First-principles data

polar o-ZrO2 co-doped on the cation sublattice with Ge (6.25%) and Sn (6.25%) (no applied stress, Zr28Ge2Sn2O64 quasirandom supercell (one configuration), homogeneous reversal via polar-spacer layer interchange) was studied in r²SCAN+rVV10, where its mean travel of the anions relative to the cations equals 0.406 Å and its effective charge of an anion over its travel equals -1.94 e.
Within r²SCAN+rVV10, polar orthorhombic (Pca21) HfO2 with Sn on 6.25% of the cation sites ((111) film at 0% biaxial strain, one quasi-random Hf30Sn2O64 cell, uniform polarization reversal through the tetragonal structure) is found to have a mean travel of the anions relative to the cations of 0.561 Å and an effective charge of an anion over its travel of -1.94 e.
polar orthorhombic (Pca21) Hf0.5Zr0.5O2 with Zn on 3.12% of the cation sites and compensating vacancies on 1.56% of the O sites (biaxially strained (0%) (001) film, single Zr16Hf15ZnO63 SQS, coherent polarization reversal, O-crossing path through Pbcm (cation planes traversed)) was studied in r²SCAN+rVV10, where its mean travel of the anions relative to the cations equals 0.705 Å and its effective charge of an anion over its travel equals -2.01 e.
Within r²SCAN+rVV10, polar orthorhombic (Pca21) Hf0.5Zr0.5O2 with N on 3.12% of the anion sites and F on 3.12% of the anion sites (stress-free, one quasi-random Hf16Zr16O60N2F2 cell, uniform polarization reversal with the polar and spacer layers swapping roles) is found to have a mean travel of the anions relative to the cations of 0.539 Å and an effective charge of an anion over its travel of -1.94 e.
Within r²SCAN+rVV10, polar orthorhombic (Pca21) ZrO2 with N on 3.12% of the anion sites and compensating vacancies on 1.56% of the O sites ((111) film at 0% biaxial strain, Zr32O61N2 cell, uniform polarization reversal with oxygen crossing the cation planes, through Pbcm) is found to have a mean travel of the anions relative to the cations of 0.713 Å and an effective charge of an anion over its travel of -2.01 e.